Simulation summary

With r2SCAN meta-GGA, we obtain for Si at the coincidence interface of Ir(111) with Si-terminated 3C-SiC(111) (most stable site, solute coverage 1 atom per 0.77 nm², 4:3 coincidence cell, 30° rotation, SiC strained 1.9% and 1.9%) (remark: an idealized interface, with no sites tried inside the SiC) a nearest Ir neighbor distance of the Si solute of 2.49 Å, a nearest C neighbor distance of the Si solute of 3.13 Å, a shortest Si–Si interatomic distance involving the solute of 3.18 Å, a Bader charge of the Si solute of 1.18 e, a magnetic moment of the Si solute (Hirshfeld) of 0.00 Bohr magnetons and a V_Vor(Si solute) of 14.4 Å3.
Calculations on Si at the Σ9 (221)[1-10] symmetric tilt grain boundary in fcc Ir (most stable site, one solute atom per 0.89 nm²) with r2SCAN meta-GGA yield a nearest Ir neighbor distance of the Si solute of 2.23 Å, a Bader charge of the Si solute of 1.95 e and a V_Vor(Si solute) of 12.0 Å3.